{"compound": "first transition state for Ge–Si bond cleavage in Ge(SiH3)(OH)2-SiH3 (SiGe cluster model) by HF in water", "system": "3 further explicit waters, etchant at 1 mol/L, associative path; at this point: Ge-F forms and 2 H transfers", "method": "ωB97M-V/SMD//B3LYP-D4", "Wiberg bond index of the Ge–Si bond to the leaving group": 0.95, "IAO charge on the central Ge atom [e]": 0.86, "IAO charge on the leaving Si [e]": 0.44, "Ge-F Wiberg bond order (forming bond)": 0.12}
{"compound": "Ti adatom on free-standing graphene with a divacancy having 4 edge C atoms substituted by N", "method": "RPBE on r2SCAN+rVV10 geometries", "remark": "the same calculation in r2SCAN+rVV10 missed its lab check", "binding strength at the deepest site, measured from the isolated atom (positive if bound) [eV]": 7.42, "ETS − E_free atom for penetration through the sheet [eV]": -6.85, "lowest-energy-site energy with respect to an adatom on the pristine monolayer [eV]": -6.29, "energy of the penetration transition state referenced to the adatom on the pristine sheet [eV]": -5.73}